{"compound": "rhombohedral BiAlO3", "system": "bismuth-site erbium, 1 in 8", "method": "DFT-HSE06", "calculated gap between filled and empty levels [eV]": 4.200, "net spin moment of the cell [μB]": 3, "largest spin moment on one atom [μB]": 2.975}